First-principles data

r2SCAN + spin-orbit coupling gives rhombohedral SrCoF6 (space group R-3) a spin magnetization μ₀M of 0.11 T.

r2SCAN+rVV10 predicts that monoclinic AuRhF6 (space group C2/m) has a mass per unit volume of 6.75 g/cc.

r2SCAN meta-GGA predicts that PdAuSn2 (space group P-3m1) has a Pd 4d PDOS per atom integrated over occupied states of 9.3, a barycentre of the filled part of the Pd 4d band referenced to the Fermi energy of -3.51 eV, an Au 5d PDOS per atom integrated over occupied states of 9.6, a barycentre of the filled part of the Au 5d band referenced to the Fermi energy of -5.21 eV, a Sn 5s PDOS per atom integrated over occupied states of 1.6 and a barycentre of the filled part of the Sn 5s band referenced to the Fermi energy of -7.34 eV.

r2SCAN meta-GGA gives rhombohedral NaLi3FeH6 (space group R-3m) a Bader partial charge averaged over Na sites of 0.85 e, a Bader partial charge averaged over Li sites of 0.87 e, a Bader partial charge averaged over Fe sites of 0.27 e and a Bader partial charge averaged over H sites of -0.62 e.